Simulation summary

hafnon (HfSiO4), pair made of a fluorine dopant on an oxygen site and an yttrium dopant on a hafnium site, charge +1, spin 1/2, about Cs symmetry, nucleus: F with 1 Si at 1.66 Å, 1 Y at 2.30 Å and 1 Hf at 2.51 Å, part of the defect, 4.33 Å from the atom with the most spin by r²SCAN on HSE06 geometries (remark: in a test radical the isotropic part was over 25% off the all-electron value) → isotropic ¹⁹F hyperfine coupling constant -0.94 MHz, ¹⁹F axial hyperfine parameter (A∥ − a_iso)/2 0.56 MHz
HfZrO4 (Pc), F on O's site next to Sr on Hf's site, polar orthorhombic phase, Hf and Zr in alternate (001) planes, charge 0, spin 1/2, on the O site with 2 Hf and 1 Zr at a mean 2.11 Å, about C1 symmetry, nucleus: F with 1 Zr at 2.15 Å, 1 Hf at 2.17 Å, 1 Sr at 2.25 Å and 1 O at 2.35 Å, part of the defect, 5.23 Å from the atom with the most spin by r²SCAN on HSE06 geometries (remark: this charge is never the stable one; the defect's images may have set the spin's place; in a test radical the isotropic part was over 25% off the all-electron value) → isotropic ¹⁹F hyperfine coupling constant -0.31 MHz, ¹⁹F axial hyperfine parameter (A∥ − a_iso)/2 2.29 MHz
α-Al2O3 (R-3c), F on O's site next to Zn on Al's site, charge -1, spin 1/2, about C1 symmetry, nucleus: F with 2 Al at 1.75 to 2.10 Å and 1 Zn at 2.06 Å, part of the defect, 2.06 Å from the atom with the most spin by PBEsol on HSE06 geometries (remark: this charge is never the stable one; in a test radical the isotropic part was over 25% off the all-electron value) → isotropic ¹⁹F hyperfine coupling constant 1735 MHz, ¹⁹F axial hyperfine parameter (A∥ − a_iso)/2 138 MHz
alpha-quartz SiO2 (P3221), pair made of a sulfur dopant on an oxygen site and the fluorine interstitial, charge 0, spin 1/2, about C1 symmetry, nucleus: F with 1 Si at 1.60 Å, part of the defect, 4.23 Å from the atom with the most spin by r²SCAN on HSE06 geometries (remark: in a test radical the isotropic part was over 25% off the all-electron value) → isotropic ¹⁹F hyperfine coupling constant 2.60 MHz, ¹⁹F axial hyperfine parameter (A∥ − a_iso)/2 2.66 MHz